Formula & System & Theory & Remark & d(N–H) of the new bond in the product [Å] \\
\hline
β-Si$_3$N$_4$(0001) surface with 6.0 NH$_2$ and 6.0 NH groups per nm² & etch step (*N)2SiF2 + H(g) → (*N)SiF2• + *NH (H• breaking the Si-N back bond, from the N side; once the site has reacted with 1 HF; the site also has a dative bond to *NH2), A = 1.50 nm² per surface cell & r²SCAN+rVV10 & its electronic state is in doubt & 1.01 \\